DFT results

Ti₄Ru₃Al (P4/mmm) by AM05 -> energy of formation -0.62 eV/atom
ordered CGe₀.₅Si₃.₅ (R3m) by AM05 (remark: doubtful: it includes the strain energy of another functional's geometry) -> energy of formation 0.32 eV/atom
AuInSn (F-43m) by r²SCAN -> energy of formation -0.19 eV/atom
LiZn₂AlO₄ (I-42m) by GGA-PBEsol -> energy of formation -2.13 eV/atom
ordered SrMo₂Si₁.₅Ge₀.₅C (I4mm) by r²SCAN -> energy of formation -0.32 eV/atom
Ba₂SrGa₂O₆ (C2/m) by r²SCAN -> energy of formation -2.50 eV/atom
PtNiSi₂ (Pmn2₁) by optB86b-vdW (remark: doubtful: it includes the strain energy of another functional's geometry) -> energy of formation -0.56 eV/atom
Y4AlGa3O12 (P-1) by r²SCAN -> energy of formation -3.16 eV/atom
AlPS₂Te₂ (P1) by DFT-LDA (remark: doubtful: it includes the strain energy of another functional's geometry) -> energy of formation -0.29 eV/atom
Ti₄HfC₄ (I4/m) by PET-OMat-S (machine-learned potential) -> energy of formation -0.86 eV/atom
Ba₂IrPdO₆ (Fm-3m) by r²SCAN (remark: not the ground state) -> energy of formation -1.70 eV/atom
RbTaSI₄ (C2) by rVV10 -> energy of formation -1.17 eV/atom